Computed values

Within r2SCAN+rVV10, MnCr2Te4 in Fd-3m is found to have a K/μ of 2.68, a speed of longitudinal sound waves of 3.84 km s⁻¹, a vt of 1.92 km s⁻¹, an average acoustic velocity of 2.15 km s⁻¹, a Debye temperature of 213 K and a lower limit of lattice thermal conductivity of 0.48 W/(m·K).
Within r²SCAN, SrMgCu10 in Pmmm (remark: metallic, and in good metals electrons carry most of the heat) is found to have a K/μ of 2.42, a speed of longitudinal sound waves of 4.78 km s⁻¹, a vt of 2.47 km s⁻¹, an average acoustic velocity of 2.76 km s⁻¹, a Debye temperature of 337 K and a lower limit of lattice thermal conductivity of 0.91 W/(m·K).
Ba2PdSi3 in Fmmm was studied in r²SCAN (remark: metallic, and in good metals electrons carry most of the heat), where its K/μ equals 1.78, its speed of longitudinal sound waves equals 4.66 km s⁻¹, its vt equals 2.64 km s⁻¹, its average acoustic velocity equals 2.93 km s⁻¹, its Debye temperature equals 296 K and its lower limit of lattice thermal conductivity equals 0.63 W/(m·K).
Within r2SCAN+rVV10, C4H12Br4Se2Te in P2_1/c is found to have a K/μ of 2.68, a speed of longitudinal sound waves of 2.27 km s⁻¹, a vt of 1.13 km s⁻¹, an average acoustic velocity of 1.27 km s⁻¹, a Debye temperature of 152 K and a lower limit of lattice thermal conductivity of 0.41 W/(m·K).
Zr2AuN in Cmcm was studied in r²SCAN (remark: metallic, and in good metals electrons carry most of the heat), where its K/μ equals 2.14, its speed of longitudinal sound waves equals 5.36 km s⁻¹, its vt equals 2.87 km s⁻¹, its average acoustic velocity equals 3.21 km s⁻¹, its Debye temperature equals 379 K and its lower limit of lattice thermal conductivity equals 0.97 W/(m·K).
Y3Pt2Ga4 in C2/m was studied in r²SCAN (remark: metallic, and in good metals electrons carry most of the heat), where its K/μ equals 1.91, its speed of longitudinal sound waves equals 4.42 km s⁻¹, its vt equals 2.45 km s⁻¹, its average acoustic velocity equals 2.73 km s⁻¹, its Debye temperature equals 300 K and its lower limit of lattice thermal conductivity equals 0.70 W/(m·K).
Sc6TeSe5 in C2/m was studied in r²SCAN (remark: metallic, and in good metals electrons carry most of the heat), where its K/μ equals 2.00, its speed of longitudinal sound waves equals 5.11 km s⁻¹, its vt equals 2.80 km s⁻¹, its average acoustic velocity equals 3.12 km s⁻¹, its Debye temperature equals 335 K and its lower limit of lattice thermal conductivity equals 0.78 W/(m·K).
Sr6Cu3N5 in P4_2mc was studied in r²SCAN, where its K/μ equals 2.22, its speed of longitudinal sound waves equals 4.74 km s⁻¹, its vt equals 2.51 km s⁻¹, its average acoustic velocity equals 2.81 km s⁻¹, its Debye temperature equals 310 K and its lower limit of lattice thermal conductivity equals 0.75 W/(m·K).